Simulation summary

Formula; Symmetry; Case; Theory; Median energy of the optical transitions [eV]
YSeS; Pmmm; 1/1 superlattice; WC; 4.615